DFT results

We ran DFT (LDA) on Ta$_2$NbWO$_8$ (tantalum niobium tungsten oxide) (#47) (remark: doubtful: the cell and its end members may not have kept one structure) and found that its mixing energy relative to TaNbO$_4$ and TaWO$_4$ in the Pmmm structure is 5.897 meV per atom.